First-principles data

OH-terminated amorphous Al2O3 (7.2 OH nm⁻²), reaction MoCp2H2 → MoH(C5H5)2* + H* (MoCp2H2 = bis(cyclopentadienyl)dihydridomolybdenum), 1.11 nm² cell, gas at 10 Pa by transition-state theory on optB88-vdW//r²SCAN+rVV10 (remark: r2SCAN+rVV10 missed its lab check on sticking probabilities; one patch of a glass that a learned potential made; the product can fall back, so it assumes a further step that takes 1 s; the slab has a lower form; with estimated vibrations) → log10 of the net rate per site in s⁻¹ at 150 °C, ignoring competing reactions -20.5, log10 of the net rate per site in s⁻¹ at 250 °C, ignoring competing reactions -18.8, log10 of the net rate per site in s⁻¹ at 350 °C, ignoring competing reactions -18.0, log10 of the net rate per site in s⁻¹ at 450 °C, ignoring competing reactions -17.4
clean Ru(0001), reaction HfCp(NMe2)3 → C11H22HfN3* + H* (by C-H scission; HfCp(NMe2)3 = (cyclopentadienyl)tris(dimethylamido)hafnium) at a full inhibitor layer of bis(dimethylamino)dimethylsilane (bound by SiMe2(NMe2)2 → SiC6H17N2* + ½ H2; 1.9 per nm²), 1.57 nm² cell, gas at 10 Pa by transition-state theory on optB88-vdW//r²SCAN+rVV10 (remark: not checked against measurements; an unconfirmed saddle; assumes that the H is carried off; the inhibitors move aside, over an unknown barrier; with estimated vibrations) → log10 of the net rate per site in s⁻¹ at 150 °C, ignoring competing reactions -8.8, log10 of the net rate per site in s⁻¹ at 250 °C, ignoring competing reactions -8.4, log10 of the net rate per site in s⁻¹ at 350 °C, ignoring competing reactions -8.2
hydroxylated (-111) surface of monoclinic ZrO2, with 4.5 bridging OH groups per nm², reaction BuPO3H2 → O2P(OH)Bu* + H* (by O-H scission; BuPO3H2 = butylphosphonic acid), 1.33 nm² cell, gas at 10 Pa by transition-state theory on HSE06-D3(BJ)//r²SCAN+rVV10 (remark: r2SCAN+rVV10 missed its lab check on sticking probabilities; a lower path may exist; includes a rearrangement of the surface; the product can fall back, so it assumes a further step that takes 1 s; the product is barely a minimum) → log10 of the net rate per site in s⁻¹ at 150 °C, ignoring competing reactions 0.2, log10 of the net rate per site in s⁻¹ at 250 °C, ignoring competing reactions 0.2, log10 of the net rate per site in s⁻¹ at 350 °C, ignoring competing reactions 0.2, log10 of the net rate per site in s⁻¹ at 450 °C, ignoring competing reactions 0.1
a-Si3N4 with an areal density of 4.3 per nm² for NH2 and 4.3 per nm² for NH, reaction Mo(CO)6 → MoC6O6(NH2)* (in which the surface's Si-N bond parts, with what it took from the surface in brackets) at a full inhibitor layer of benzenethiol (bound by PhSH + NH2* → C6H5S* + NH3; 3.4 per nm²), less one molecule per cell,, 1.16 nm² cell, gas at 10 Pa by transition-state theory on rev-vdW-DF2//r²SCAN+rVV10 (remark: not checked against measurements; its edge-sharing tetrahedra may be unusually reactive; one patch of a glass that a learned potential made; the product can fall back, so it assumes a further step that takes 1 s; the slab has a lower form; with estimated vibrations) → log10 of the net rate per site in s⁻¹ at 150 °C, ignoring competing reactions -15.2, log10 of the net rate per site in s⁻¹ at 250 °C, ignoring competing reactions -12.5, log10 of the net rate per site in s⁻¹ at 350 °C, ignoring competing reactions -12.2
OH-terminated amorphous SiO2 (4.1 OH nm⁻²), reaction O-[C3H9Si]* + Hf(MeCp)2Me(OMe) → O-Hf(MeCp)2(OMe)* + [C3H9Si]Me (Hf(MeCp)2Me(OMe) = methoxo(methyl)bis(methylcyclopentadienyl)hafnium) at a full inhibitor layer of (dimethylamino)trimethylsilane (bound by SiMe3(NMe2) + H* → SiC3H9* + C2H7N; 2.8 per nm²), 1.45 nm² cell, gas at 10 Pa by transition-state theory on r²SCAN+rVV10 (remark: not checked against measurements; from a constrained structure, not a true saddle; one patch of a glass that a learned potential made; the final products' energy is unknown; the slab has a lower form; with estimated vibrations) → log10 of the net rate per site in s⁻¹ at 150 °C, ignoring competing reactions -40.8, log10 of the net rate per site in s⁻¹ at 250 °C, ignoring competing reactions -33.7, log10 of the net rate per site in s⁻¹ at 350 °C, ignoring competing reactions -28.9
TiN(100) (clean surface), reaction Ru(EtCp)(dmpd) → Ru(dmpd)* + EtCp* (Ru(EtCp)(dmpd) = (2,4-dimethylpentadienyl)(ethylcyclopentadienyl)ruthenium) at a full inhibitor layer of acetic acid (bound by AcOH → C2H3O2* + ½ H2; 5.6 per nm²), 1.78 nm² cell, gas at 10 Pa by transition-state theory on optB88-vdW//r²SCAN+rVV10 (remark: not checked against measurements; a surface atom is drawn up, over an unknown barrier; from a constrained structure, not a true saddle; its electronic state is in doubt; the final products' energy is unknown; with estimated vibrations) → log10 of the net rate per site in s⁻¹ at 150 °C, ignoring competing reactions -70.9, log10 of the net rate per site in s⁻¹ at 250 °C, ignoring competing reactions -57.6, log10 of the net rate per site in s⁻¹ at 350 °C, ignoring competing reactions -48.5
clean W(110), reaction Hf(NMe2)4 → Hf(NMe2)3* + NMe2* (Hf(NMe2)4 = tetrakis(dimethylamido)hafnium) at a full inhibitor layer of trimethoxy(propyl)silane (bound by Si(nPr)(OMe)3 → SiC5H13O2* + CH2O* + ½ H2; 2.0 per nm²), 1.48 nm² cell, gas at 10 Pa by transition-state theory on optB88-vdW//r²SCAN+rVV10 (remark: not checked against measurements; the inhibitors move aside, over an unknown barrier; the product can fall back, so it assumes a further step that takes 1 s; with estimated vibrations) → log10 of the net rate per site in s⁻¹ at 150 °C, ignoring competing reactions -16.3, log10 of the net rate per site in s⁻¹ at 250 °C, ignoring competing reactions -16.9, log10 of the net rate per site in s⁻¹ at 350 °C, ignoring competing reactions -17.3
Si(100)-(2×1), with one Cl on each dimer atom, reaction SiH4 → SiH3* + H* (opening one of the surface's Si-Si bonds), 1.18 nm² cell, gas at 10 Pa by transition-state theory on ωB97M-V//r²SCAN+rVV10 (remark: r2SCAN+rVV10 missed its lab check on sticking probabilities; the product can fall back, so it assumes a further step that takes 1 s; with estimated vibrations) → log10 of the net rate per site in s⁻¹ at 150 °C, ignoring competing reactions -27.6, log10 of the net rate per site in s⁻¹ at 250 °C, ignoring competing reactions -22.0, log10 of the net rate per site in s⁻¹ at 350 °C, ignoring competing reactions -18.1, log10 of the net rate per site in s⁻¹ at 450 °C, ignoring competing reactions -15.8
OH-terminated amorphous InGaZnO4 (6.9 OH nm⁻²), reaction O-H* + Hf(NMe2)4 → O-Hf(NMe2)3* + HNMe2 (Hf(NMe2)4 = tetrakis(dimethylamido)hafnium), 1.16 nm² cell, gas at 10 Pa by transition-state theory on HSE06-D3(BJ)//r²SCAN+rVV10 (remark: r2SCAN+rVV10 missed its lab check on sticking probabilities; a lower path may exist; a lower, reacted state exists; one patch of a glass that a learned potential made; the slab has a lower form) → log10 of the net rate per site in s⁻¹ at 150 °C, ignoring competing reactions 4.1, log10 of the net rate per site in s⁻¹ at 250 °C, ignoring competing reactions 4.1, log10 of the net rate per site in s⁻¹ at 350 °C, ignoring competing reactions 4.0, log10 of the net rate per site in s⁻¹ at 450 °C, ignoring competing reactions 4.0
OH-terminated amorphous TiO2 (4.1 OH nm⁻²), reaction O-H* + Hf(NMe2)4 → O-Hf(NMe2)3* + HNMe2 (Hf(NMe2)4 = tetrakis(dimethylamido)hafnium) at a full inhibitor layer of acetylacetone (enol) (bound by Hacac + OH* → C5H7O2* + H2O; 2.0 per nm²), less one molecule per cell,, 1.46 nm² cell, gas at 10 Pa by transition-state theory on HSE06-D3(BJ)//r²SCAN+rVV10 (remark: not checked against measurements; one patch of a glass that a learned potential made; with estimated vibrations) → log10 of the net rate per site in s⁻¹ at 150 °C, ignoring competing reactions 4.1, log10 of the net rate per site in s⁻¹ at 250 °C, ignoring competing reactions 4.0, log10 of the net rate per site in s⁻¹ at 350 °C, ignoring competing reactions 3.0
OH-terminated amorphous HfO2 (6.7 OH nm⁻²), reaction O-H* + EtI → O-C2H5* + HI (EtI = iodoethane), 1.19 nm² cell, gas at 10 Pa by transition-state theory on HSE06-D3(BJ)//r²SCAN+rVV10 (remark: r2SCAN+rVV10 missed its lab check on sticking probabilities; one patch of a glass that a learned potential made; the saddle may be that of another motion) → log10 of the net rate per site in s⁻¹ at 150 °C, ignoring competing reactions -4.1, log10 of the net rate per site in s⁻¹ at 250 °C, ignoring competing reactions -3.4, log10 of the net rate per site in s⁻¹ at 350 °C, ignoring competing reactions -2.8, log10 of the net rate per site in s⁻¹ at 450 °C, ignoring competing reactions -2.4
a-WO3 with 4.1 OH/nm² (W native oxide model), reaction BuSH → SBu* + H* (by S-H scission; BuSH = butanethiol), 1.46 nm² cell, gas at 10 Pa by transition-state theory on ωB97M-V//r²SCAN+rVV10 (remark: r2SCAN+rVV10 missed its lab check on sticking probabilities; one patch of a glass that a learned potential made; the product can fall back, so it assumes a further step that takes 1 s; with estimated vibrations) → log10 of the net rate per site in s⁻¹ at 150 °C, ignoring competing reactions -10.7, log10 of the net rate per site in s⁻¹ at 250 °C, ignoring competing reactions -11.2, log10 of the net rate per site in s⁻¹ at 350 °C, ignoring competing reactions -11.6, log10 of the net rate per site in s⁻¹ at 450 °C, ignoring competing reactions -11.8
OH-terminated amorphous Ta2O5 (4.7 OH nm⁻²), reaction [C6H5N]H* + Ru(EtCp)2 → [C6H5N]Ru(EtCp)* + EtCpH (Ru(EtCp)2 = bis(ethylcyclopentadienyl)ruthenium) at a full inhibitor layer of aniline (bound by aniline + OH* → C6H6N* + H2O; 3.9 per nm²), 1.27 nm² cell, gas at 10 Pa by transition-state theory on r²SCAN+rVV10 (remark: not checked against measurements; a higher saddle may lie on the way; a spectator ligand has slipped on or left its metal; an unconfirmed saddle; one patch of a glass that a learned potential made; the separated products may be too high; the slab has a lower form; with estimated vibrations) → log10 of the net rate per site in s⁻¹ at 150 °C, ignoring competing reactions -39.3, log10 of the net rate per site in s⁻¹ at 250 °C, ignoring competing reactions -32.3, log10 of the net rate per site in s⁻¹ at 350 °C, ignoring competing reactions -27.4
AlN(0001) slab in which three of every four top aluminum atoms carry NH2 and the fourth carries NH3, reaction N-H* + MoOCl4 → N-MoOCl3* + HCl, 1.00 nm² cell, gas at 10 Pa by transition-state theory on r²SCAN+rVV10 (remark: this method missed its lab check on sticking probabilities; an electron probably moves on adsorption; other bonds change too; the adsorbed by-product has given its proton to another atom; the adsorbed molecule is an ion; the polar slab has an unscreened field) → log10 of the net rate per site in s⁻¹ at 150 °C, ignoring competing reactions 0.4, log10 of the net rate per site in s⁻¹ at 250 °C, ignoring competing reactions 0.1, log10 of the net rate per site in s⁻¹ at 350 °C, ignoring competing reactions -0.1, log10 of the net rate per site in s⁻¹ at 450 °C, ignoring competing reactions -0.2
clean Mo(110), reaction [C5H7O2]* + Ru(EtCp)2 → EtCp* + [C5H7O2]Ru(EtCp)* (Ru(EtCp)2 = bis(ethylcyclopentadienyl)ruthenium) at a full inhibitor layer of acetylacetone (enol) (bound by Hacac → C5H7O2* + ½ H2; 3.3 per nm²), 1.54 nm² cell, gas at 10 Pa by transition-state theory on optB88-vdW//r²SCAN+rVV10 (remark: not checked against measurements; from a constrained structure, not a true saddle; the final products' energy is unknown; with estimated vibrations) → log10 of the net rate per site in s⁻¹ at 150 °C, ignoring competing reactions -53.3, log10 of the net rate per site in s⁻¹ at 250 °C, ignoring competing reactions -43.4, log10 of the net rate per site in s⁻¹ at 350 °C, ignoring competing reactions -36.6
wurtzite CoO(0001) with 5.7 bridging OH per nm² (a model of cobalt's native oxide), reaction HfCl4 → HfCl3* + Cl* at a full inhibitor layer of aniline (bound by aniline + OH* → C6H6N* + H2O; 3.6 per nm²), less one molecule per cell,, 1.40 nm² cell, gas at 10 Pa by transition-state theory on optB88-vdW//r²SCAN+rVV10 (remark: not checked against measurements; the product can fall back, so it assumes a further step that takes 1 s; this method nearly closes the oxide's gap; with estimated vibrations) → log10 of the net rate per site in s⁻¹ at 150 °C, ignoring competing reactions -0.3, log10 of the net rate per site in s⁻¹ at 250 °C, ignoring competing reactions 0.0, log10 of the net rate per site in s⁻¹ at 350 °C, ignoring competing reactions 0.2